1. diamond cubic silicon, pair made of a substitutional N impurity and a substitutional Se impurity, most stable configuration of each charge state: DFT-HSE06 (remark: a charge isn't stable at this strain) E_f(ε) − E_f(0) for charge state q = 0, biaxial strain ε = -2% in the (001) plane, most favorable orientation -360 meV, E_f(ε) − E_f(0) for charge state q = 0, biaxial strain ε = +2% in the (001) plane, most favorable orientation 187 meV